{"compound": "BaCu3Si", "space_group": "R3m", "method": "PBEsol", "remark": "doubtful: the cell is unstable against strain in DFT", "elastic tensor component C11 [GPa]": 73.20, "elastic tensor component C12 [GPa]": 121.2, "elastic tensor component C13 [GPa]": 48.90, "elastic tensor component C33 [GPa]": 106.9, "elastic tensor component C44 [GPa]": -75.03}
{"compound": "ScNbW4", "space_group": "F-43m", "method": "mBEEF", "volume [Å³ per atom]": 17.3}
{"compound": "BeZn3Te3S", "space_group": "#8", "method": "WC", "ΔH_f [eV atom⁻¹]": -0.49}
{"compound": "BaAg2GeSSe3", "space_group": "#1", "system": "+2% uniaxial strain along [100], other dimensions held", "method": "PET-OMat-S (machine-learned potential)", "lowest optical-branch frequency at the BZ center (negative for an imaginary mode) [cm⁻¹]": 32.49}
{"compound": "Mg2CdZnO4", "space_group": "P-4m2", "method": "PET-OMat-S (machine-learned potential)", "remark": "without LO-TO splitting", "maximum zone-center phonon frequency (no LO-TO splitting) [cm⁻¹]": 595}
{"compound": "Pt4Si3Ge", "space_group": "Pm", "system": "-3% uniaxial strain along [001]", "method": "HISS+SOC", "volume [Å³ per atom]": 14.9}
{"compound": "Fe6ZnGe", "space_group": "P4/mmm", "system": "-1.6% biaxial strain in the (001) plane", "method": "r2SCAN", "D(E) averaged from about 0.2 eV below to about 0.2 eV above E_F [states/eV per atom]": 0.431, "spin polarisation of the electronic states near the Fermi level [%]": -45.96, "largest single-site spin moment (m_max) [μB]": 2.691, "E(ε) − E(0) [meV atom⁻¹]": 3.162, "average in-plane stress (σ_xx + σ_yy)/2 (tensile > 0) [GPa]": -2.440}
{"compound": "ordered Cd0.5Zn0.5Se0.75Te0.25", "space_group": "#6", "method": "PET-OMAD-S (machine-learned potential)", "G_VRH [GPa]": 18.73, "Hill Young's modulus E_H [GPa]": 50.17, "Hill-averaged Poisson ratio": 0.339, "polycrystalline longitudinal elastic wave velocity v_l [km s⁻¹]": 3.701, "polycrystalline shear wave velocity [km s⁻¹]": 1.825, "elastic Debye temperature θ_D [K]": 204.4}
{"compound": "BaMgH2O2At2", "space_group": "Cm", "method": "PET-MAD-S 1.6+D3(BJ) (machine-learned potential)", "remark": "doubtful: it relaxed to a cell whose proportions differ from the given one's by over 8%", "G_VRH [GPa]": 6.79, "Hill Young's modulus E_H [GPa]": 18.37, "Hill-averaged Poisson ratio": 0.353, "polycrystalline longitudinal elastic wave velocity v_l [km s⁻¹]": 2.350, "polycrystalline shear wave velocity [km s⁻¹]": 1.121, "elastic Debye temperature θ_D [K]": 130.8}
{"compound": "Hf2TiNbGe2", "space_group": "#115", "method": "r2SCAN", "intrinsic resistivity at 300 K [μΩ cm]": 29.4}
{"compound": "KRbCdZn2Se4", "space_group": "#8", "method": "PBEsol", "G_VRH [GPa]": 13.49, "Hill Young's modulus E_H [GPa]": 35.12, "Hill-averaged Poisson ratio": 0.302, "polycrystalline longitudinal elastic wave velocity v_l [km s⁻¹]": 3.127, "polycrystalline shear wave velocity [km s⁻¹]": 1.666}
{"compound": "TaAl4", "space_group": "#87", "method": "optB88-vdW", "D(E) averaged from about 0.2 eV below to about 0.2 eV above E_F [states/eV per atom]": 0.552}
{"compound": "LaPt4Al3", "space_group": "#166", "system": "+2.25% biaxial strain in the (11-20) plane, other dimensions held", "method": "r2SCAN", "mean nearest-neighbour distance [Å]": 2.640, "shortest Al nearest-neighbour distance [Å]": 2.527, "longest Al bond length in the first coordination shell [Å]": 2.769}
{"compound": "CuAg", "space_group": "#187", "method": "BEEF-vdW", "D(E) averaged from about 0.2 eV below to about 0.2 eV above E_F [states/eV per atom]": 0.309, "average Fermi velocity [10⁵ m/s]": 11.60, "Drude plasma energy ħω_p averaged over directions [eV]": 8.571, "ħω_p,ab [eV]": 8.602, "intraband plasma frequency ω_p (E ∥ c) [eV]": 8.510, "orientation-averaged ρλ product [10⁻¹⁶ Ω m²]": 8.067}
{"compound": "YAg2Zn2", "space_group": "I4/mmm", "system": "-2.4% biaxial strain in the (110) plane", "method": "HSEsol", "volume [Å³ per atom]": 18.4}
{"compound": "SnGeSi", "space_group": "P-3m1", "system": "+1.8% shear strain between [11-20] and [1-100]", "method": "PBEsol", "D(E) averaged from about 0.2 eV below to about 0.2 eV above E_F [states/eV per atom]": 0.059, "E(ε) − E(0) [meV atom⁻¹]": 1.003, "shear component of the stress tensor [GPa]": 0.680}
{"compound": "SnWS4", "space_group": "#187", "method": "rVV10", "remark": "without LO-TO splitting", "maximum zone-center phonon frequency (no LO-TO splitting) [cm⁻¹]": 389}
{"compound": "Ca4AuCu", "space_group": "#97", "system": "+1% biaxial strain in the (001) plane", "method": "PBEsol", "remark": "without LO-TO splitting", "maximum zone-center phonon frequency (no LO-TO splitting) [cm⁻¹]": 189}
{"compound": "Cu2SnSb2", "space_group": "#166", "method": "PBEsol", "computed VBM–CBM gap [eV]": 0.00}
{"compound": "Si4GeC3", "space_group": "#215", "method": "PBEsol+D3(BJ)+SOC", "D(E) averaged from about 0.2 eV below to about 0.2 eV above E_F [states/eV per atom]": 0.133}
{"compound": "monoclinic tungstia", "space_group": "#14", "method": "HLE17", "computed E_g (direct) [eV]": 1.566, "experiment": "smallest direct gap = 3.5 eV (direct optical gap, photoelectrochemical)"}
{"compound": "Ti2W2Ru", "space_group": "I4/mmm", "method": "PET-OMat-S (machine-learned potential)", "volume [Å³ per atom]": 15.5}
{"compound": "Ir2In2B", "space_group": "#71", "method": "r2SCAN", "remark": "without LO-TO splitting", "maximum zone-center phonon frequency (no LO-TO splitting) [cm⁻¹]": 612}
{"compound": "K2PdSe2", "space_group": "#36", "method": "HSE06", "computed VBM–CBM gap [eV]": 1.99}